compound; space group; functional; G [GPa]; Young's modulus (Y) [GPa]; experiment
GaPtNi₂; #123; DFT (r2SCAN); 93; 243; -
ThRu2Ge2; I4/mmm; DFT (r2SCAN); 78; 203; -
Al₃Sr; #63; DFT (r2SCAN); 33; 82; -
rock-salt lead telluride; -; DFT (r2SCAN); 26; 65; shear modulus 22 GPa (cubic, polycrystal, 293 K, isotropic average from single-crystal data), Young's modulus 58 GPa
ZnCu₃Ni₉V₃; #11; DFT (r2SCAN); 87; 229; -
Sr2Bi3FeO12; P-31m; DFT (r2SCAN); 38; 99; -
Nb2InC; R-3m; DFT (r2SCAN); 79; 204; -
Cu₄BiNa₂O₈; #13; DFT (r2SCAN); 23; 62; -
Mg₂LiCsTe₃; #17; r²SCAN+rVV10; 14; 34; -
AgTeO₃; #148; DFT (r2SCAN); 55; 147; -
Ba5In3HfTa3O18; P1; DFT (r2SCAN); 89; 226; -
ThAl4C4; P-3m1; DFT (r2SCAN); 112; 271; -
Al₂GaFeMn₂; #38; DFT (r2SCAN); 74; 182; -
TaS₂Cl₂; #12; DFT (r2SCAN); 13; 33; -
InNi₂Lu₂; #65; DFT (r2SCAN); 44; 113; -
Zn₂CdMgS₄; #25; DFT (r2SCAN); 25; 68; -